First-principles data

Mn4Fe2Ga3 [I4/mmm], (107) surface by r²SCAN => surface energy per unit area 1.40 J/m²
Ti9C2N4 (10-12) [P-3c1] by PBEsol => surface energy per unit area 2.39 J/m²
HfCuGe (114) [I4/mmm] by r²SCAN => surface energy per unit area 1.84 J/m²
Mg7SiN6 [Ibam], (103) surface by r²SCAN => surface energy per unit area 1.59 J/m²
Zr8C4O3 (01-15) [R-3m] by LDA => surface energy per unit area 2.14 J/m²
Ag2Al2SeS3 (101) [C2] by r²SCAN => surface energy per unit area 0.57 J/m²
LaAu [Pnma], (102) surface by r²SCAN => surface energy per unit area 0.91 J/m²
Zr5N4 (001) [I4/m] by r²SCAN => surface energy per unit area 1.55 J/m²
Nb6Si5 (121) [Ibam] by r²SCAN => surface energy per unit area 2.14 J/m²
ZrMo2O8 (001) [C2/m] by r2SCAN+rVV10 => surface energy per unit area 0.29 J/m²
TiSnSe3 (101) [Pnma] by r2SCAN+rVV10 => surface energy per unit area 0.28 J/m²
ScMn6Ga2Ge4 (10-10) [P-6m2] by r²SCAN => surface energy per unit area 1.26 J/m²
YBO3 (100) [Pnma] by r²SCAN => surface energy per unit area 0.86 J/m²
TbPt2CuGa2 (201) [Cmmm] by r²SCAN => surface energy per unit area 1.31 J/m²
Ba6Pd2Ag [P-31m], (2-1-12) surface by r²SCAN => surface energy per unit area 0.38 J/m²
KCuO (110) [I4/mmm] by r2SCAN+rVV10 => surface energy per unit area 0.37 J/m²
Er5Si3 (10-12) [P63/mcm] by r²SCAN => surface energy per unit area 1.28 J/m²
Ag24Sb7SiS32 (100) [Cm] by r²SCAN => surface energy per unit area 0.18 J/m²
chalcopyrite ZnSnAs2 (110) by r²SCAN => surface energy per unit area 0.67 J/m²
Hg2Sb2O7 pyrochlore (211) by r2SCAN+rVV10 => surface energy per unit area 1.59 J/m²
Zr4PtGa [P4/mcc], (201) surface by r²SCAN => surface energy per unit area 1.91 J/m²
Sc6Pt5 (001) [Immm] by r2SCAN+rVV10 => surface energy per unit area 1.46 J/m²
Ag2MgSiS4 (102) [I-42m] by r²SCAN => surface energy per unit area 0.53 J/m²
TiSCl (013) [Pmmn] by r2SCAN+rVV10 => surface energy per unit area 0.27 J/m²
SmAuPb (0001) [P63mc] by r²SCAN => surface energy per unit area 1.14 J/m²
MgZnSnO4 (210) [P4122] by r²SCAN => surface energy per unit area 1.66 J/m²
HfPdGa2 (112) [Pnma] by r²SCAN => surface energy per unit area 1.71 J/m²
rock-salt YN (100) [Fm-3m] by r²SCAN => surface energy per unit area 1.13 J/m²
VMnCoGa (110) [F-43m] by r²SCAN => surface energy per unit area 1.88 J/m²
Sc3HgS (110) [Pnma] by r2SCAN+rVV10 => surface energy per unit area 1.39 J/m²
ordered CdTe0.25S0.75 (110) [I-42m] by r²SCAN => surface energy per unit area 0.39 J/m²
CaLaGa3OS6 [Cmm2], (100) surface by r²SCAN => surface energy per unit area 0.70 J/m²